Simulation summary

1. Bi4Cd3Ba2 (space group Cmce), relaxed using the r2SCAN functional, a the shortest axis and b the longest: PBEsol + Boltzmann transport with a constant mean free path (remark: the same calculation in r2SCAN missed its lab check; without dispersion, so weakly bound layers or chains may lie too far apart; the mean Hall coefficient's sign depends on the scattering that is assumed; may not be converged; so anisotropic that a polycrystal's value can lie far from the mean) ordinary low-field Hall coefficient RH for B ∥ a at 295 K (negative for electrons) 28.9 ×10⁻¹⁰ m³/C, ordinary low-field Hall coefficient RH for B ∥ b at 295 K (negative for electrons) 8.38 ×10⁻¹⁰ m³/C, RH (ordinary, B → 0, B ∥ c, T = 295 K, negative if electron-like) 7.18 ×10⁻¹⁰ m³/C, direction-averaged initial slope dρ_H/dB of the ordinary Hall resistivity at 295 K (negative if electron-like) 14.8 ×10⁻¹⁰ m³/C
2. D022 Al3Ti (space group I4/mmm): r2SCAN + Boltzmann transport with electron-phonon scattering (remark: this method missed its lab check on Hall coefficients for a constant mean free path) ordinary low-field Hall coefficient RH for B ∥ a at 295 K (negative for electrons) 0.275 ×10⁻¹⁰ m³/C, RH (ordinary, B → 0, B ∥ c, T = 295 K, negative if electron-like) 2.06 ×10⁻¹⁰ m³/C, direction-averaged initial slope dρ_H/dB of the ordinary Hall resistivity at 295 K (negative if electron-like) 0.870 ×10⁻¹⁰ m³/C, Hall mobility μH limited by electron-phonon scattering (T = 295 K, from orientationally averaged quantities) 9.2 cm²/Vs